Computed values

| formula | theory | remark | result |
|---|---|---|---|
| Nb_W + H adatom pair in a suspended 2H-WS2 monolayer | rev-vdW-DF2 | the same atoms are lower as another defect; a lower bound, as the guest's own compounds aren't counted; not checked against measurements | formation energy E_f (q = 0, W-rich, μ_Nb from bcc Nb, μ_H from H2 gas) -0.16 eV; formation energy E_f (q = 0, S-rich, μ_Nb from bcc Nb, μ_H from H2 gas) -2.65 eV |
| O adatom on free-standing phosphorene | r2SCAN+rVV10 | not checked against measurements | formation energy of the neutral defect relative to gas-phase O2 -2.23 eV |
| Au adatom on a freestanding 2H-MoS2 monolayer | rev-vdW-DF2 | not checked against measurements | neutral defect formation energy referenced to fcc Au 2.46 eV |
| free-standing InSe monolayer with As at the In site | r2SCAN+rVV10 | a lower bound, as the guest's own compounds aren't counted; not checked against measurements | defect formation energy in the neutral charge state, In-rich limit, elemental solid As reference 2.35 eV; defect formation energy in the neutral charge state, Se-rich limit, elemental solid As reference 1.15 eV |
| substitutional V at the W site in freestanding monolayer 2H-WSe2 under 2% biaxial tensile strain | r2SCAN+rVV10 | not checked against measurements | formation energy for q = 0, chemical potentials from bcc V and bcc W -0.35 eV |
| Sn on Te's site in free-standing monolayer 2H-MoTe2 | HSE06 | a lower bound, as the guest's own compounds aren't counted; not checked against measurements | formation energy of the neutral defect (Mo-rich, Sn from α-Sn) 1.71 eV; formation energy of the neutral defect (Te-rich, Sn from α-Sn) 2.21 eV |
| Co_Pt in free-standing monolayer 1T-PtSe2 | rev-vdW-DF2 | its spin or shape changed in this method; not checked against measurements | formation energy when neutral (from hcp Co and fcc Pt) 0.88 eV |
| free-standing puckered SnSe ML with In at one Sn site | r2SCAN+rVV10 | a lower bound, as the guest's own compounds aren't counted; not checked against measurements | defect formation energy in the neutral charge state, Sn-rich limit, elemental solid In reference 0.27 eV; defect formation energy in the neutral charge state, Se-rich limit, elemental solid In reference -0.38 eV |
| adatom of H on the S face on free-standing monolayer MoSSe (Janus 2H) | r2SCAN+rVV10 | not checked against measurements | formation energy of the neutral defect relative to gas-phase H2 1.51 eV |
| free-standing puckered SnS ML with Cl at one S site | rev-vdW-DF2 | depends on the cell's size; a carrier spreads over the cell; a lower bound, as the guest's own compounds aren't counted; not checked against measurements | ΔE_f, neutral charge state, Sn-rich, Cl supplied by Cl2 gas -0.63 eV; ΔE_f, neutral charge state, S-rich, Cl supplied by Cl2 gas 0.20 eV |
| extra Si atom at an interstitial site inside free-standing monolayer MoSi2N4 | HSE06 | the same atoms are lower as another defect; not checked against measurements | formation energy when neutral (from diamond-structure Si) 7.53 eV |
| freestanding monolayer 2H-MoSe2 with NO at the Se site | rev-vdW-DF2 | the same atoms are lower as another defect; not checked against measurements | formation energy when neutral (from N2 gas, O2 gas and solid Se) 0.79 eV |
| an adatom of Ni on free-standing monolayer 1T-PtS2 | r2SCAN+rVV10 | the same atoms are lower as another defect; not checked against measurements | neutral defect formation energy referenced to fcc Ni 1.91 eV |
| indium adatom on free-standing single-layer 1T-HfS2 | r2SCAN+rVV10 | depends on the cell's size; not checked against measurements | ΔE_f (q = 0, solid In reference) 0.38 eV |
| As_Sn in free-standing monolayer 1T-SnS2 | r2SCAN+rVV10 | not checked against measurements | q = 0 formation energy w.r.t. solid As and α-Sn 2.01 eV |
| substitutional point defect Ga_N in an unsupported h-BN monolayer | r2SCAN+rVV10 | depends on the cell's size; not checked against measurements | formation energy when neutral (from solid Ga and N2 gas) 8.87 eV |
| Te_Se in free-standing monolayer 1T-SnSe2 | r2SCAN+rVV10 | a lower bound, as the guest's own compounds aren't counted; not checked against measurements | defect formation energy in the neutral charge state, Sn-rich limit, elemental solid Te reference 0.01 eV; defect formation energy in the neutral charge state, Se-rich limit, elemental solid Te reference 0.56 eV |
| free-standing SnO monolayer with Sn at the O site | r2SCAN+rVV10 | the same atoms are lower as another defect; depends on the cell's size; not checked against measurements | formation energy when neutral (from α-Sn and O2 gas) 5.90 eV; E_f (q = 0, Sn-rich) 3.27 eV; E_f (q = 0, O-rich) 8.53 eV |
| GaSe (monolayer, freestanding) with OH in place of one selenium atom | HSE06 | a lower bound, as the guest's own compounds aren't counted; not checked against measurements | formation energy in the neutral charge state in the Ga-rich limit, with O and H referenced to gas-phase O2 and H2, respectively -1.60 eV; formation energy in the neutral charge state in the Se-rich limit, with O and H referenced to gas-phase O2 and H2, respectively -0.18 eV |